DFT results

| Crystal | Case | Theory | Mixing energy relative to isostructural InSbSe3 and InSbTe3 sheets [meV atom⁻¹] |
|---|---|---|---|
| InSbTe2Se | sheet | PET-OMat-S (machine-learned potential) | 2.954 |